r2SCAN predicts that GaRu6Hf5 (Immm, #71) has an absorptive part of the interband relative permittivity at 0.5 eV of 21, an absorptive part of the interband relative permittivity at 0.75 eV of 14, an absorptive part of the interband relative permittivity at 1 eV of 15, an absorptive part of the interband relative permittivity at 1.25 eV of 22, an absorptive part of the interband relative permittivity at 1.5 eV of 26 and an absorptive part of the interband relative permittivity at 2 eV of 22.